{"compound": "AsVSe4", "space_group": "P-6m2", "method": "PW91", "net moment [μB/atom]": 0.15}
{"compound": "Cr2OSBr2", "space_group": "Pmm2", "method": "LDA+U", "net moment [μB/atom]": 1.00}
{"compound": "CsVBr3", "space_group": "P63/mmc", "system": "+4.5% biaxial strain in the (10-10) plane", "method": "HSE06+D3(BJ)", "remark": "not the ground state", "net moment [μB/atom]": 0.60}
{"compound": "Al3PdNiNd", "space_group": "P6_3/mmc", "method": "PBE", "net moment [μB/atom]": 0.56}
{"compound": "NiFe3Li4O8", "space_group": "R-3m", "system": "-3.6% (0001) biaxial strain, out-of-plane dimension fixed", "method": "PBEsol", "remark": "doubtful", "net moment [μB/atom]": 0.30}
{"compound": "M′-neodymium tantalate", "system": "+2% (010) biaxial strain, out-of-plane dimension fixed", "method": "PBEsol", "net moment [μB/atom]": 0.50}
{"compound": "hcp cobalt", "system": "+1.6% (0001) biaxial strain, out-of-plane dimension fixed", "method": "PBE", "net moment [μB/atom]": 1.62, "observed": "unstrained Co (P63/mmc): saturation moment per atom = 1.72 μB (bulk)"}
{"compound": "Ag4Mn3NiO8", "space_group": "C2/m", "method": "PBE+U", "net moment [μB/atom]": 0.81}
{"compound": "Ge2MoCrTe6", "system": "sheet", "method": "r2SCAN", "net moment [μB/atom]": 0.60}
{"compound": "CrMo2Hf3N6", "space_group": "P3m1", "system": "[11-20] axis strained uniaxially by +2%", "method": "r2SCAN", "remark": "not the ground state", "net moment [μB/atom]": 0.19}
{"compound": "GeMn3CoO7", "space_group": "P6_3", "method": "r2SCAN", "net moment [μB/atom]": 1.17}
{"compound": "LiVSeO4", "space_group": "Pnma", "method": "r2SCAN", "net moment [μB/atom]": 0.00}
{"compound": "Ca2TiVO6", "space_group": "P4/mmm", "method": "LDA+U", "net moment [μB/atom]": 0.10}
{"compound": "NiMn2", "space_group": "P4/nmm", "method": "PBEsol", "net moment [μB/atom]": 0.30}
{"compound": "V2TiLi6F18", "space_group": "C2", "method": "PBE+U", "net moment [μB/atom]": 0.07}
{"compound": "FeTaO4", "space_group": "C2/m", "method": "LAK", "net moment [μB/atom]": 0.83}